Simulation summary

Q: What does r2SCAN+rVV10 give for Zn and Ti co-doped wurtzite AlN (25% and 25% of cation sites, respectively) (fully relaxed Al24Zn12Ti12N48 supercell, one special quasi-random structure)?
A: The mean Born effective charge of N (perpendicular to c) is -2.74 e and the mean Born effective charge of N (along c) is -2.90 e.